DFT results

r²SCAN predicts that Na2AsPS4 (No. 1) has a directionally averaged hole effective mass (harmonic mean) of 1.313 mₑ, a highest Gamma-point phonon wavenumber of the calculated cell of 511.1 cm⁻¹ and a mixing energy relative to NaAsS2 and NaPS2 in the Cc structure of -0.772 meV atom⁻¹. TM gives V2Ir3Al (No. 123) (remark: doubtful: the cell isn't fully relaxed) a formation energy per atom of -0.64 eV/atom. WC predicts that AgMg2AlS4 (I-42m) has a directionally averaged hole effective mass (harmonic mean) of 1.652 mₑ. GGA-PBEsol gives FrAgCu2Se2 (No. 12) (ε_biax = -2% in the (010) plane) (remark: without LO-TO splitting) a maximum zone-center phonon frequency (no LO-TO splitting) of 332 cm⁻¹. MACE-MPA-0 (machine-learned potential) predicts that Ge2Sn2SSe3 (No. 25) has a frequency of the lowest Γ-point optical mode (negative values denote imaginary frequencies) of -67.18 cm⁻¹. r²SCAN gives NaLuPoTe (No. 160) (superlattice, 1/1 stacking) a formation energy per atom of -1.36 eV/atom. r²SCAN predicts that BaRh2Sb2 (No. 139) has a mean atomic volume of 25.0 Å³ per atom. GGA-PBEsol gives silver arsenate (Ag3AsO4) (No. 218) (+3% biaxial (001) strain at constant perpendicular cell length) a DOS near E_F (about ±0.4 eV) of 0.267 states/eV per atom, a ΔE vs. the undeformed cell of 12.53 meV atom⁻¹ and an average of the two in-plane principal stresses (tension taken as positive) of 4.215 GPa. GGA-PBEsol predicts that CaScLi2Ga2 (P-3m1) has a frequency of the lowest Γ-point optical mode (negative values denote imaginary frequencies) of 94.83 cm⁻¹. GGA-PBEsol gives TiNbCo10 (C2/m) a bulk modulus B of 229 GPa. LDA predicts that Mg5S4Te (I-4) has a theoretical band gap of 2.60 eV. r²SCAN gives Na2Rh (No. 225) (at 3 GPa) a magnetization M of 0.00 Bohr magnetons per atom.